We ran hybrid DFT (HSE06) on Ba2LaNbO6 (C2/m, no. 12) and found that its min. optical phonon freq. at Γ (imag. as negative) is 61.47 1/cm.
When Ni3InSn2 (P6/mmm, no. 191) (under biaxial strain of +3% in the (0001) plane) is calculated with SG4, the min. optical phonon freq. at Γ (imag. as negative) is 83.74 1/cm.
When BaZnOSe (P63mc, no. 186) is calculated with DFT (r2SCAN), the min. optical phonon freq. at Γ (imag. as negative) is 46.10 1/cm, the average ε_∞ is 4.956, the direction-averaged n(0) is 2.226 and the Δn (n_e − n_o) is -0.255.
When Co3Al2Ge2 (Immm, no. 71) (under biaxial strain of -1% in the (100) plane) is calculated with CHGNet 0.3.0 (machine-learned potential), the min. optical phonon freq. at Γ (imag. as negative) is 76.72 1/cm.